According to DFT-PBEsol, the Ruddlesden–Popper (RP) compound Ca4Hf3O10 (stress σ = 0) (remark: not checked against measurements; the Ruddlesden-Popper cell can't hold tilts that may lower it) has an energy relative to 3 perovskite CaHfO3 + 1 rock-salt CaO of 251.4 meV per formula unit.